We ran HSE06 on a substitutional P impurity at the O site in alpha-quartz silicon dioxide (total spin moment of 0 μB in the +3 charge state and 1 μB in the +2 charge state) (remark: it has rearranged away from the named sites; one charge is never the lowest (negative U); a lower electronic state was found; an unsure charge correction; such values missed their lab check) and found that its E_rel (q = +3, from the q = +2 geometry) is 1.97 eV and its E_rel (q = +2, from the q = +3 geometry) is 2.66 eV.

When a N interstitial defect in monoclinic hafnium dioxide in P21/c, no. 14 (spin-polarized, total moment 0 μB at charge state +1 and 1 μB at charge state 0, not the lowest-energy structure but a metastable one at charge state 0) is calculated with r²SCAN (remark: from an extrapolated curve; such values missed their lab check), the E_rel (q = 0, from the q = +1 geometry) is 3.52 eV.

We ran r²SCAN on Ge on N's site in beta-Si3N4 in P63/m (on the N site with 3 Si neighbours at a mean 1.73 Å, net spin 0 μB at charge +1 and 1 μB at charge 0) (remark: one charge is never the lowest (negative U); such values missed their lab check) and found that its E_rel (q = +1, from the q = 0 geometry) is 0.97 eV, its Huang-Rhys parameter for charge state +1, from the relaxed geometry of charge state 0 is 26, its effective vibrational energy ħΩ of the charge +1 state along the +1/0 configuration coordinate is 31 meV, its E_rel (q = 0, from the q = +1 geometry) is 1.36 eV, its Huang-Rhys parameter for charge state 0, from the relaxed geometry of charge state +1 is 47 and its effective vibrational energy ħΩ of the charge 0 state along the +1/0 configuration coordinate is 25 meV.

When a substitutional Cu impurity at the Si site in 4H-carborundum in P63mc, no. 186 (hexagonal Si site, spin moment 2 μB in charge state +1 and 3 μB in charge state 0) is calculated with HSE06 (remark: the spin is unsure; such values missed their lab check), the E_rel (q = +1, from the q = 0 geometry) is 0.19 eV, the Huang-Rhys parameter for charge state +1, from the relaxed geometry of charge state 0 is 2.8, the effective vibrational energy ħΩ of the charge +1 state along the +1/0 configuration coordinate is 50 meV, the E_rel (q = 0, from the q = +1 geometry) is 0.20 eV, the Huang-Rhys parameter for charge state 0, from the relaxed geometry of charge state +1 is 2.9 and the effective vibrational energy ħΩ of the charge 0 state along the +1/0 configuration coordinate is 54 meV.

When a substitutional Nb impurity at the Ga site in wurtzite gallium(III) nitride in P63mc, no. 186 (total spin moment of 0 μB in the +2 charge state and 1 μB in the +1 charge state) is calculated with DD-r2SCAN (remark: such values missed their lab check), the E_rel (q = +2, from the q = +1 geometry) is 0.69 eV, the Huang-Rhys parameter for charge state +2, from the relaxed geometry of charge state +1 is 13, the effective vibrational energy ħΩ of the charge +2 state along the +2/+1 configuration coordinate is 50 meV, the E_rel (q = +1, from the q = +2 geometry) is 0.67 eV, the Huang-Rhys parameter for charge state +1, from the relaxed geometry of charge state +2 is 13 and the effective vibrational energy ħΩ of the charge +1 state along the +2/+1 configuration coordinate is 47 meV.

We ran HSE06 on substitutional As neighboring substitutional Se in diamond cubic elemental silicon (total spin moment of 0 μB in the +1 charge state and 1 μB in the 0 charge state) (remark: such values missed their lab check) and found that its E_rel (q = +1, from the q = 0 geometry) is 0.03 eV, its Huang-Rhys parameter for charge state +1, from the relaxed geometry of charge state 0 is 1.7, its effective vibrational energy ħΩ of the charge +1 state along the +1/0 configuration coordinate is 20 meV, its E_rel (q = 0, from the q = +1 geometry) is 0.03 eV, its Huang-Rhys parameter for charge state 0, from the relaxed geometry of charge state +1 is 1.7 and its effective vibrational energy ħΩ of the charge 0 state along the +1/0 configuration coordinate is 20 meV.

We ran HSE06 on a vacant In site in indium gallium zinc oxide in P2/m, no. 10 (cation-ordered model, 6-fold O-coordinated In site, mean neighbour distance 2.19 Å, spin moment 2 μB at charge -1 and 1 μB at charge -2) (remark: one charge is never the lowest (negative U); from an extrapolated curve; such values missed their lab check) and found that its E_rel (q = -1, from the q = -2 geometry) is 1.03 eV and its Huang-Rhys parameter for charge state -1, from the relaxed geometry of charge state -2 is 32.